Calculated properties

With HSE06 on r2SCAN geometries, we obtain for an O atom (bonded to 1 In, 1 Ga and 1 Zn; 3.31 Å from the defect) at interstitial H (charge -1; as H on metal; nearest metals Zn at 1.6 Å, Zn at 1.8 Å, Ga at 3.0 Å, Zn at 3.4 Å and Zn at 3.4 Å) in amorphous InGaZnO4 quenched at 3 K/ps (remark: such values missed their lab check; a learned potential made the glass; usually not the lowest form at this charge; includes a lasting rearrangement of the glass) a nuclear quadrupole coupling constant C_Q of ¹⁷O of 4.46 MHz.
Calculations on an O atom (bonded to 1 In and 3 Zn at 2.01 to 2.11 Å) in amorphous oxide with a metal composition of In:Ga:Zn = 1:1:2 (defect-free, melt-quenched sample 4) with r2SCAN with semicore states (remark: such values missed their lab check; a learned potential made the glass) yield a nuclear quadrupole coupling constant C_Q of ¹⁷O of -3.24 MHz.
Calculations on an O atom (bonded to 3 In and 1 Ga at 1.97 to 2.25 Å) in amorphous oxide with a metal composition of In:Ga:Zn = 2:2:1 (defect-free, melt-quenched sample 8) with LAK on r2SCAN geometries (remark: such values missed their lab check; a learned potential made the glass) yield a nuclear quadrupole coupling constant C_Q of ¹⁷O of 1.06 MHz.
Calculations on an O atom (bonded to 4 Zn at 1.91 to 2.01 Å) in non-crystalline In-Zn oxide of metal composition In:Zn = 1:2 (defect-free, melt-quenched sample 2) with HSE06 on r2SCAN geometries (remark: such values missed their lab check; a learned potential made the glass) yield a nuclear quadrupole coupling constant C_Q of ¹⁷O of 1.82 MHz.
Calculations on an O atom (bonded to 3 In and 1 Zn; 3.22 Å from the defect) at interstitial H (charge -1; as a hydroxyl; nearest metals Zn at 2.4 Å, Zn at 2.4 Å, Zn at 2.6 Å, In at 2.6 Å and In at 2.7 Å) in amorphous oxide with a metal composition of In:Ga:Zn = 3:1:2 with HSE06 on r2SCAN geometries (remark: such values missed their lab check; a learned potential made the glass; it may ionize in a larger cell; metals trap two of the electrons, and in HSE06 such forms are almost never as stable as charge +1) yield a nuclear quadrupole coupling constant C_Q of ¹⁷O of 2.19 MHz.
Calculations on an O atom (of a hydroxyl; neighbours In at 2.21 Å (which has 6 O), In at 2.25 Å (6 O), In at 2.41 Å (7 O); H at 0.973 Å; 0.97 Å from the defect) at interstitial H (charge +1; as a hydroxyl; nearest metals In at 2.7 Å, In at 2.8 Å, In at 2.8 Å, Ga at 3.0 Å and In at 3.2 Å) in non-crystalline In-Ga oxide of metal composition In:Ga = 3:1 with LAK on r2SCAN geometries (remark: such values missed their lab check; a learned potential made the glass; includes a lasting rearrangement of the glass) yield a nuclear quadrupole coupling constant C_Q of ¹⁷O of -6.43 MHz and an asymmetry parameter η of the electric field gradient tensor of 0.15.
Calculations on an O atom (bonded to 1 In, 1 Ga and 1 Zn at 1.85 to 2.30 Å) in amorphous In-Ga-Zn oxide (In:Ga:Zn = 1:3:6) (defect-free, quenched sample 4) with LAK on r2SCAN geometries (remark: such values missed their lab check; a learned potential made the glass) yield a nuclear quadrupole coupling constant C_Q of ¹⁷O of 3.92 MHz.
Calculations on an O atom (bonded to 2 In and 2 Ga; 2.71 Å from the defect) at an O vacancy holding one H (charge +1; as H on metal; the missing O was bonded to 3 In and 1 Ga; nearest metals Ga at 2.0 Å, In at 2.3 Å, In at 2.4 Å, In at 2.5 Å and In at 2.9 Å) in amorphous In-Ga-Zn oxide (In:Ga:Zn = 3:1:1) with HSE06 on r2SCAN geometries (remark: such values missed their lab check; a learned potential made the glass) yield a nuclear quadrupole coupling constant C_Q of ¹⁷O of 3.41 MHz.
Calculations on an O atom (bonded to 2 In and 1 Ga at 1.85 to 2.12 Å) in amorphous oxide with a metal composition of In:Ga:Zn = 4:1:1 (defect-free, melt-quenched sample 1) with LAK on r2SCAN geometries (remark: such values missed their lab check; a learned potential made the glass) yield a nuclear quadrupole coupling constant C_Q of ¹⁷O of 3.50 MHz.
Calculations on an O atom (bonded to 3 In; 3.77 Å from the defect) at interstitial H (charge +1; as a hydroxyl; nearest metals Zn at 2.2 Å, Ga at 2.4 Å, Zn at 2.4 Å, In at 2.6 Å and In at 2.8 Å) in amorphous oxide with a metal composition of In:Ga:Zn = 2:1:1 with LAK on r2SCAN geometries (remark: such values missed their lab check; a learned potential made the glass) yield a nuclear quadrupole coupling constant C_Q of ¹⁷O of 3.86 MHz.
With LAK on r2SCAN geometries, we obtain for an O atom (bonded to 3 Ga; 3.33 Å from the defect) at an O vacancy holding one H (charge -1; as H on metal; the missing O was bonded to 3 Ga; nearest metals Ga at 1.8 Å, Ga at 1.9 Å, Ga at 2.4 Å, Ga at 3.3 Å and Ga at 3.6 Å) in amorphous Ga2O3 (remark: such values missed their lab check; a learned potential made the glass; metals trap two of the electrons, and in HSE06 such forms are almost never as stable as charge +1) a nuclear quadrupole coupling constant C_Q of ¹⁷O of 5.75 MHz.